Calculations on CdHg2K2S4 (Pbcn, no. 60) with DFT-HSE06 yield a calculated least direct gap of 2.97 eV.

With r2SCAN+rVV10, we obtain for Ti2RhNa5Se8 (C2/m, no. 12) a density of 4.64 g/cm³, an energy above competing phases of 74 meV/atom and a cohesive energy of 3.83 eV/atom.

With DFT-r2SCAN, we obtain for Ti2PbO5 (Pbam, no. 55) an energy of formation of -2.81 eV per atom.

With DFT-r2SCAN, we obtain for AlRe2YC (Cmcm, no. 63) a bulk modulus of 190 GPa.